Calculated properties

Q: What does r2SCAN+rVV10 give for BaCaSb in Pnma, no. 62?
A: The largest site-resolved magnetic moment is 0.21 μ_B, the volume magnetization μ_0M is 0.11 T, the magnitude of the spin polarization at the Fermi level is 99 % and the energy of the lowest non-ferromagnetic order relative to the ferromagnetic state is 16 meV per magnetic atom.

Task: estimate the r2SCAN result for Li8Fe3N6 in C2/c, no. 15.
Answer: largest site-resolved magnetic moment 2.75 μ_B, volume magnetization μ_0M 0.00 T, magnitude of the spin polarization at the Fermi level 0.0 % and energy of the lowest non-ferromagnetic order relative to the ferromagnetic state -388 meV per magnetic atom

Task: estimate the r2SCAN result for Mn3Cu3GeAs2 in P-62m, no. 189.
Answer: largest site-resolved magnetic moment 4.06 μ_B, volume magnetization μ_0M 0.00 T, magnitude of the spin polarization at the Fermi level 0.0 % and energy of the lowest non-ferromagnetic order relative to the ferromagnetic state -150 meV per magnetic atom

Task: estimate the r2SCAN+U result for CoFeF6 in P42nm, no. 102.
Answer: largest site-resolved magnetic moment 4.05 μ_B, volume magnetization μ_0M 0.12 T and energy of the lowest non-ferromagnetic order relative to the ferromagnetic state -92.4 meV per magnetic atom

Task: estimate the r2SCAN+rVV10 result for chromium trifluoride (CrF3) in I4132, no. 214.
Answer: largest site-resolved magnetic moment 2.41 μ_B, volume magnetization μ_0M 0.49 T and energy of the lowest non-ferromagnetic order relative to the ferromagnetic state 3 meV per magnetic atom
As measured, CrF3 (rhombohedral VF3 type, R-3c) has an ordered moment of 3 μB (for Cr, neutron diffraction).

Task: estimate the r2SCANh result for A-site-ordered perovskite CaCu3Fe4O12 in Im-3, no. 204.
Answer: largest site-resolved magnetic moment 3.39 μ_B, volume magnetization μ_0M 0.80 T and energy of the lowest non-ferromagnetic order relative to the ferromagnetic state 23 meV per magnetic atom

Task: estimate the r2SCAN+U result for LiFeF3 in Fddd, no. 70.
Answer: largest site-resolved magnetic moment 3.44 μ_B, volume magnetization μ_0M 0.00 T and energy of the lowest non-ferromagnetic order relative to the ferromagnetic state -1.1 meV per magnetic atom

Task: estimate the r2SCAN+rVV10 result for BaCrF5 in C2/c, no. 15.
Answer: largest site-resolved magnetic moment 2.37 μ_B, volume magnetization μ_0M 0.00 T and energy of the lowest non-ferromagnetic order relative to the ferromagnetic state -2.7 meV per magnetic atom

Q: What does r2SCAN+U give for Mn3ZrF6 in R-3m, no. 166?
A: The largest site-resolved magnetic moment is 4.83 μ_B, the volume magnetization μ_0M is 0.00 T and the energy of the lowest non-ferromagnetic order relative to the ferromagnetic state is -139 meV per magnetic atom.

Task: estimate the r2SCAN result for YFe2AsN in Cmcm, no. 63.
Answer: largest site-resolved magnetic moment 2.39 μ_B, volume magnetization μ_0M 0.00 T, magnitude of the spin polarization at the Fermi level 0.0 % and energy of the lowest non-ferromagnetic order relative to the ferromagnetic state -127.2 meV per magnetic atom

Q: What does r2SCAN give for BaUF6 in C2, no. 5 (remark: the magnetic order is undecided)?
A: The largest site-resolved magnetic moment is 1.70 μ_B and the volume magnetization μ_0M is 0.20 T.

Q: What does r2SCAN give for MgMnAu2 in Fm-3m, no. 225 (remark: the magnetic order is undecided)?
A: The largest site-resolved magnetic moment is 4.23 μ_B, the volume magnetization μ_0M is 0.74 T, the magnitude of the spin polarization at the Fermi level is 26 % and the energy of the lowest non-ferromagnetic order relative to the ferromagnetic state is 2 meV per magnetic atom.